{"formula": "Rb2KTlF4", "sg": "P2/m", "xc": "r2SCAN meta-GGA", "nearest neighbours (K–F) [Å]": 2.71, "nearest neighbours (Tl–F) [Å]": 2.76, "nearest neighbours (Rb–F) [Å]": 2.77}
{"formula": "Pd5LaAs", "sg": "#123", "xc": "r2SCAN meta-GGA", "nearest neighbours (Pd–As) [Å]": 2.54, "nearest neighbours (La–Pd) [Å]": 2.94}
{"formula": "AlGa2La3O9", "sg": "#164", "xc": "r2SCAN meta-GGA", "nearest neighbours (Al–O) [Å]": 1.88, "nearest neighbours (Ga–O) [Å]": 1.94, "nearest neighbours (La–O) [Å]": 2.72}
{"formula": "Cd2TlCs2Br7", "sg": "#139", "xc": "r2SCAN+rVV10", "nearest neighbours (Cd–Br) [Å]": 2.70, "nearest neighbours (Cs–Br) [Å]": 3.58, "nearest neighbours (Tl–Br) [Å]": 3.71}
{"formula": "Ga2InGe2", "sg": "#139", "xc": "r2SCAN meta-GGA", "nearest neighbours (Ge–Ge) [Å]": 2.49, "nearest neighbours (Ga–Ge) [Å]": 2.63, "nearest neighbours (In–Ga) [Å]": 3.40}
{"formula": "AgKF3", "sg": "#62", "xc": "r2SCAN meta-GGA", "nearest neighbours (Ag–F) [Å]": 2.08, "nearest neighbours (K–F) [Å]": 2.68}
{"formula": "Au4In3Sn", "sg": "Pmm2", "xc": "r2SCAN meta-GGA", "nearest neighbours (Au–In) [Å]": 2.79, "nearest neighbours (Au–Sn) [Å]": 2.80}
{"formula": "Se2Br", "sg": "#12", "xc": "r2SCAN+rVV10", "nearest neighbours (Se–Se) [Å]": 2.44, "nearest neighbours (Se–Br) [Å]": 2.73}
{"formula": "AuAgNa4As2", "sg": "#12", "xc": "r2SCAN meta-GGA", "nearest neighbours (Au–As) [Å]": 2.51, "nearest neighbours (Ag–As) [Å]": 2.54, "nearest neighbours (Na–As) [Å]": 3.00}
{"formula": "Ag2CuPd", "sg": "#123", "xc": "r2SCAN meta-GGA", "nearest neighbours (Ag–Ag) [Å]": 2.76, "nearest neighbours (Pd–Cu) [Å]": 2.76}
{"formula": "FeRb2Se2", "sg": "#72", "xc": "r2SCAN+rVV10", "nearest neighbours (Fe–Se) [Å]": 2.47, "nearest neighbours (Rb–Se) [Å]": 3.40}
{"formula": "C12H10Br6CuN2O2", "sg": "#14", "xc": "r2SCAN+rVV10", "nearest neighbours (N–H) [Å]": 1.02, "nearest neighbours (H–C) [Å]": 1.08, "nearest neighbours (C–O) [Å]": 1.30, "nearest neighbours (C–C) [Å]": 1.38, "nearest neighbours (C–Br) [Å]": 1.90, "nearest neighbours (Cu–O) [Å]": 1.96}
{"formula": "C30H22N2", "sg": "#2", "xc": "r2SCAN+rVV10", "nearest neighbours (C–H) [Å]": 1.08, "nearest neighbours (C–N) [Å]": 1.38, "nearest neighbours (C–C) [Å]": 1.39}
{"formula": "Rh3Mn3MgP4", "sg": "#187", "xc": "r2SCAN meta-GGA", "nearest neighbours (Rh–P) [Å]": 2.31, "nearest neighbours (Mn–P) [Å]": 2.48, "nearest neighbours (Mg–P) [Å]": 2.80}
{"formula": "Ti2Ni3Ir3", "sg": "Pmmm", "xc": "r2SCAN meta-GGA", "nearest neighbours (Ni–Ir) [Å]": 2.58, "nearest neighbours (Ti–Ni) [Å]": 2.61}
{"formula": "Ca6PtZn5", "sg": "Cmmm", "xc": "r2SCAN meta-GGA", "nearest neighbours (Ca–Pt) [Å]": 3.04, "nearest neighbours (Ca–Zn) [Å]": 3.06}
{"formula": "InNaFr2As2", "sg": "#72", "xc": "r2SCAN+rVV10", "nearest neighbours (In–As) [Å]": 2.73, "nearest neighbours (Na–As) [Å]": 3.02, "nearest neighbours (Fr–As) [Å]": 3.70}
{"formula": "Na3Am2B3O9", "sg": "#38", "xc": "r2SCAN meta-GGA", "nearest neighbours (B–O) [Å]": 1.37, "nearest neighbours (Na–O) [Å]": 2.33, "nearest neighbours (Am–O) [Å]": 2.40}
{"formula": "InZnKF6", "sg": "#163", "xc": "r2SCAN meta-GGA", "nearest neighbours (Zn–F) [Å]": 2.04, "nearest neighbours (In–F) [Å]": 2.09, "nearest neighbours (K–F) [Å]": 2.67}
{"formula": "InNi2Tb2", "sg": "#127", "xc": "r2SCAN meta-GGA", "nearest neighbours (Ni–Ni) [Å]": 2.46, "nearest neighbours (Tb–Ni) [Å]": 2.81, "nearest neighbours (Ni–In) [Å]": 2.95}
{"formula": "Na2Y(CO3)2(OH)", "sg": "#15", "xc": "r2SCAN+rVV10", "nearest neighbours (H–O) [Å]": 0.97, "nearest neighbours (C–O) [Å]": 1.26, "nearest neighbours (Na–O) [Å]": 2.24, "nearest neighbours (Y–O) [Å]": 2.25}
{"formula": "Rb2UPu2Se6", "sg": "C2/m", "xc": "r2SCAN+rVV10", "nearest neighbours (U–Se) [Å]": 2.84, "nearest neighbours (Pu–Se) [Å]": 2.91, "nearest neighbours (Rb–Se) [Å]": 3.45}
{"formula": "NpCrRa2O6", "sg": "#225", "xc": "r2SCAN+U", "nearest neighbours (Cr–O) [Å]": 2.04, "nearest neighbours (Np–O) [Å]": 2.16, "nearest neighbours (Ra–O) [Å]": 2.97}
{"formula": "GaMgLa2", "sg": "#63", "xc": "r2SCAN meta-GGA", "nearest neighbours (Mg–Ga) [Å]": 2.87, "nearest neighbours (La–La) [Å]": 3.17}